compound, system, functional, remark, length of the new I-Al bond in the product [Å]
amorphous Al2O3 film surface carrying 7.2 fluorine atoms per nm², "ligand transfer F* + HI → I* + HF, which hands I to a top Al atom (originally bonded to 2 O and 2 F), A = 1.11 nm² per surface cell", r²SCAN+rVV10, "one patch of a glass that a learned potential made; the surface is metastable, as it has a lower form", 2.46